Simulation summary

r2SCAN meta-GGA gives Be4Si3CN8 (space group No. 5) (uniaxial strain ∥ [001]: -1.2%) a lowest optical phonon at the zone centre (negative if imaginary) of 201.7 cm⁻¹, a mean electronic relative permittivity of 4.293 and a long-wavelength refractive index (mean over directions) of 2.072.
SevenNet-l3i5 (machine-learned potential) predicts that Cu10NiCo (space group No. 12) has a shear modulus (Hill average) of 48.68 GPa, a Young's modulus (Hill average) of 133.5 GPa, a highest zone-centre vibration of the computed cell of 275.4 cm⁻¹, an energy of mixing from NiCu5 and CoCu5 in the C2/m structure of -3.344 meV/atom, a Poisson's ratio (Hill average) of 0.371 and a longitudinal speed of sound in a polycrystal of 5.153 km/s.
PBEsol+DMFT predicts that NiSiP (space group No. 216) has a largest lasting moment of a d shell in the paramagnet of 0.036 μB, a largest instantaneous moment of a d shell of 0.989 μB and a mass enhancement of the quasiparticles of 1.071.
PET-MAD-S 1.6 (machine-learned potential) predicts that GaPtZr (space group No. 194) (uniaxial strain ∥ [11-20]: +0.75%) has a lowest optical phonon at the zone centre (negative if imaginary) of -56.50 cm⁻¹.
HSE06 hybrid DFT predicts that Zn2Ti6As (space group No. 189) has a computed band gap of 0.0 eV.
SevenNet-0+D3(BJ) (machine-learned potential) predicts that HfZrGe2O8 (space group Cm) has a lowest optical phonon at the zone centre (negative if imaginary) of 76.24 cm⁻¹.
DD-r2SCANH gives AlCdAuS3 (space group No. 8) a computed smallest direct gap of 1.827 eV.
PET-MAD-S 1.6 (machine-learned potential) gives LaKTe2 (space group No. 166) an elastic constant C44 of 17.21 GPa, a Poisson's ratio (Hill average) of 0.237, a longitudinal speed of sound in a polycrystal of 3.151 km/s, a transverse speed of sound in a polycrystal of 1.850 km/s and an elastic Debye temperature of 180.0 K.
r2SCAN meta-GGA gives Ti2MgSrO6 (space group No. 225) a density of 4.386 g/cm³, a mean distance to the nearest neighbour of 2.089 Å, a lattice constant a of 7.718 Å, a mean distance from Sr to its 12 nearest neighbours of 2.729 Å and a mean distance from Mg to its 12 nearest neighbours of 2.729 Å.
MACE-MPA-0 (machine-learned potential) gives Pt3Se6S2 (space group No. 1) a bulk modulus of 59 GPa.
DFT (PBEsol) predicts that CuGaW2O6 (space group R3) (remark: without LO-TO splitting) has a top optical phonon of 640 cm⁻¹.
HSE06 hybrid DFT predicts that CoLa2Ba (space group No. 160) (remark: without LO-TO splitting) has a top optical phonon of 150 cm⁻¹.
PET-OMAD-S (machine-learned potential) predicts that MgO (space group Fm-3m) (+1.6% uniaxial strain along [110], other dimensions held) has an energy relative to the unstrained cell of 2.524 meV/atom and a uniaxial stress, positive in tension of 5.273 GPa.
DFT-LDA gives ZrSn3S6Te2 (space group P3m1) a density of states within about 0.4 eV of the Fermi level of 0.238 states/eV per atom.
DFT (PBEsol) predicts that Rb2AuCl (space group Cmcm) has a volume of 35 Å³ per atom.
WC predicts that Cu2NbTi3 (space group No. 123) has a density of states within about 0.2 eV of the Fermi level of 1.476 states/eV per atom.